Relaxed structures from a DFT study of atomic Cl adsorbed on Si-terminated tetragonal WSi2(112) precovered with 7.2 N per nm²

They can include metastable forms and reference structures, such as a clean host or a free molecule. Learned potentials proposed many of the starting structures, and made any amorphous part.

A slab (ClN9Si60W24), relaxed in rev-vdW-DF2 with the first 48 atoms held:
94
Lattice="12.8777 0 0 -3.2607 9.6582 0 0 0 25" pbc="T T F"
Si 3.079 3.092 6
Si 9.518 3.092 6
Si -0.154 6.311 6
Si 6.285 6.311 6
Si 3.051 9.531 6
Si 9.49 9.531 6
Si 5.51 2.3 6.67
Si 11.949 2.3 6.67
Si 2.276 5.519 6.67
Si 8.715 5.519 6.67
Si -0.957 8.739 6.67
Si 5.482 8.739 6.67
W 1.479 1.485 7.322
W 7.918 1.485 7.322
W 4.685 4.705 7.322
W 11.124 4.705 7.322
W 1.451 7.924 7.322
W 7.89 7.924 7.322
Si 3.887 0.671 7.973
Si 10.326 0.671 7.973
Si 0.654 3.89 7.973
Si 7.093 3.89 7.973
Si 3.86 7.109 7.973
Si 10.299 7.109 7.973
Si 3.085 3.098 8.643
Si 9.524 3.098 8.643
Si -0.148 6.317 8.643
Si 6.29 6.317 8.643
Si 3.057 9.537 8.643
Si 9.496 9.537 8.643
W 5.493 2.283 9.294
W 11.932 2.283 9.294
W 2.26 5.503 9.294
W 8.699 5.503 9.294
W -0.973 8.722 9.294
W 5.465 8.722 9.294
Si 1.462 1.468 9.946
Si 7.901 1.468 9.946
Si 4.668 4.688 9.946
Si 11.107 4.688 9.946
Si 1.435 7.907 9.946
Si 7.874 7.907 9.946
Si 3.893 0.676 10.616
Si 10.332 0.676 10.616
Si 0.66 3.896 10.616
Si 7.099 3.896 10.616
Si 3.866 7.115 10.616
Si 10.304 7.115 10.616
W 3.055 3.078 11.252
W 9.483 3.124 11.328
W -0.116 6.289 11.344
W 6.294 6.308 11.259
W 9.482 9.522 11.261
W 3.05 9.527 11.372
Si 5.48 2.277 11.931
Si 11.913 2.307 11.932
Si 2.293 5.492 11.916
Si 8.698 5.591 11.866
Si -0.936 8.694 11.921
Si 5.498 8.738 11.955
Si 4.67 4.717 12.425
Si 1.454 1.451 12.482
Si 7.93 7.97 12.574
Si 11.194 4.759 12.683
Si 7.962 1.553 12.767
Si 1.528 7.958 12.793
W 3.861 0.716 13.221
W 0.686 3.795 13.235
W 6.987 3.998 13.218
W 3.929 7.086 13.205
W 10.319 7.142 13.183
W 10.373 0.729 13.258
Si 9.42 3.615 13.905
Si -3.152 9.384 13.863
Si 0.201 6.199 14.014
Si 6.449 0.069 14.069
Si 2.692 2.677 14.135
Si 5.952 6.035 14.072
Si -0.869 8.777 14.544
Si 5.291 2.831 14.623
N 8.374 4.79 14.592
Si 5.928 8.622 14.639
N 10.218 2.394 14.748
Si 11.954 2.374 14.673
Si 3.044 5.314 14.731
N 11.961 0.639 14.817
N 1.318 5.199 14.846
N -1.03 7.082 14.792
N 5.317 1.101 14.863
N 4.195 8.585 14.863
N 6.889 7.133 15.05
N 3.765 3.705 15.083
Si 8.593 6.506 15.07
Cl 9.227 6.603 17.04

A slab (ClN9Si60W24), relaxed in rev-vdW-DF2 with the first 48 atoms held:
94
Lattice="12.8777 0 0 -3.2607 9.6582 0 0 0 25" pbc="T T F"
Si 3.079 3.092 6
Si 9.518 3.092 6
Si -0.154 6.311 6
Si 6.285 6.311 6
Si 3.051 9.531 6
Si 9.49 9.531 6
Si 5.51 2.3 6.67
Si 11.949 2.3 6.67
Si 2.276 5.519 6.67
Si 8.715 5.519 6.67
Si -0.957 8.739 6.67
Si 5.482 8.739 6.67
W 1.479 1.485 7.322
W 7.918 1.485 7.322
W 4.685 4.705 7.322
W 11.124 4.705 7.322
W 1.451 7.924 7.322
W 7.89 7.924 7.322
Si 3.887 0.671 7.973
Si 10.326 0.671 7.973
Si 0.654 3.89 7.973
Si 7.093 3.89 7.973
Si 3.86 7.109 7.973
Si 10.299 7.109 7.973
Si 3.085 3.098 8.643
Si 9.524 3.098 8.643
Si -0.148 6.317 8.643
Si 6.29 6.317 8.643
Si 3.057 9.537 8.643
Si 9.496 9.537 8.643
W 5.493 2.283 9.294
W 11.932 2.283 9.294
W 2.26 5.503 9.294
W 8.699 5.503 9.294
W -0.973 8.722 9.294
W 5.465 8.722 9.294
Si 1.462 1.468 9.946
Si 7.901 1.468 9.946
Si 4.668 4.688 9.946
Si 11.107 4.688 9.946
Si 1.435 7.907 9.946
Si 7.874 7.907 9.946
Si 3.893 0.676 10.616
Si 10.332 0.676 10.616
Si 0.66 3.896 10.616
Si 7.099 3.896 10.616
Si 3.866 7.115 10.616
Si 10.304 7.115 10.616
W 3.042 3.084 11.263
W 9.49 3.115 11.333
W -0.117 6.284 11.343
W 6.3 6.308 11.262
W 9.489 9.514 11.265
W 3.048 9.533 11.368
Si 5.48 2.286 11.938
Si 11.907 2.298 11.926
Si 2.308 5.511 11.897
Si 8.697 5.572 11.868
Si -0.928 8.7 11.908
Si 5.489 8.727 11.958
Si 4.64 4.722 12.441
Si 1.457 1.454 12.503
Si 7.929 7.985 12.545
Si 11.192 4.745 12.705
Si 7.964 1.546 12.769
Si 1.544 7.973 12.768
W 3.863 0.717 13.217
W 6.974 3.983 13.2
W 3.936 7.093 13.199
W 10.347 7.139 13.213
W 10.38 0.715 13.265
W 0.692 3.789 13.259
Si 9.4 3.572 13.929
Si -3.111 9.396 13.853
Si 0.278 6.221 13.953
Si 6.457 0.064 14.064
Si 2.73 2.712 14.122
Si 5.907 5.992 14.099
Si -0.827 8.776 14.549
Si 5.922 8.596 14.63
Si 11.963 2.347 14.663
Si 5.322 2.822 14.653
N 8.373 4.711 14.694
N 1.449 5.177 14.658
N 11.98 0.614 14.817
N 10.229 2.364 14.76
Si 8.522 6.442 14.818
N -0.952 7.073 14.775
N 5.319 1.088 14.855
N 4.186 8.559 14.853
N 3.809 3.692 15.077
Si 3.172 5.389 15.077
N 6.875 7.085 15.088
Cl 3.304 6.049 17.039

A slab (ClN9Si60W24), relaxed in rev-vdW-DF2 with the first 48 atoms held:
94
Lattice="12.8777 0 0 -3.2607 9.6582 0 0 0 25" pbc="T T F"
Si 3.079 3.092 6
Si 9.518 3.092 6
Si -0.154 6.311 6
Si 6.285 6.311 6
Si 3.051 9.531 6
Si 9.49 9.531 6
Si 5.51 2.3 6.67
Si 11.949 2.3 6.67
Si 2.276 5.519 6.67
Si 8.715 5.519 6.67
Si -0.957 8.739 6.67
Si 5.482 8.739 6.67
W 1.479 1.485 7.322
W 7.918 1.485 7.322
W 4.685 4.705 7.322
W 11.124 4.705 7.322
W 1.451 7.924 7.322
W 7.89 7.924 7.322
Si 3.887 0.671 7.973
Si 10.326 0.671 7.973
Si 0.654 3.89 7.973
Si 7.093 3.89 7.973
Si 3.86 7.109 7.973
Si 10.299 7.109 7.973
Si 3.085 3.098 8.643
Si 9.524 3.098 8.643
Si -0.148 6.317 8.643
Si 6.29 6.317 8.643
Si 3.057 9.537 8.643
Si 9.496 9.537 8.643
W 5.493 2.283 9.294
W 11.932 2.283 9.294
W 2.26 5.503 9.294
W 8.699 5.503 9.294
W -0.973 8.722 9.294
W 5.465 8.722 9.294
Si 1.462 1.468 9.946
Si 7.901 1.468 9.946
Si 4.668 4.688 9.946
Si 11.107 4.688 9.946
Si 1.435 7.907 9.946
Si 7.874 7.907 9.946
Si 3.893 0.676 10.616
Si 10.332 0.676 10.616
Si 0.66 3.896 10.616
Si 7.099 3.896 10.616
Si 3.866 7.115 10.616
Si 10.304 7.115 10.616
W 9.491 3.081 11.24
W 3.047 3.121 11.336
W -0.138 6.313 11.274
W 6.31 6.289 11.339
W 3.041 9.518 11.252
W 9.495 9.522 11.373
Si 5.471 2.314 11.933
Si 11.908 2.278 11.949
Si 8.73 5.486 11.914
Si 2.272 5.582 11.873
Si -0.946 8.74 11.948
Si 5.509 8.701 11.916
Si 11.105 4.709 12.411
Si 7.903 1.462 12.458
Si 1.492 7.99 12.559
Si 4.755 4.756 12.712
Si 1.52 1.54 12.77
Si 7.961 7.97 12.78
W 10.275 0.695 13.196
W 7.131 3.794 13.24
W 0.533 3.975 13.209
W 10.367 7.079 13.209
W 3.919 7.162 13.234
W 3.94 0.722 13.257
Si 3.33 9.423 13.811
Si 2.97 3.583 13.925
Si 6.685 6.217 14
Si 0.004 0.05 14.076
Si -0.517 5.998 14.086
Si 9.088 2.609 14.209
Si 11.711 2.77 14.597
Si -0.499 8.613 14.645
Si 5.527 2.373 14.672
N 1.925 4.718 14.677
Si 9.498 5.274 14.721
N 5.555 0.639 14.786
N 3.792 2.373 14.759
N 7.774 5.194 14.842
Si 2.095 6.452 14.84
N 5.466 7.1 14.768
Si 5.63 8.829 14.769
N 11.75 1.052 14.893
N -2.233 8.563 14.855
N 10.199 3.663 15.084
N 0.437 7.09 15.088
Cl 5.148 9.496 16.697
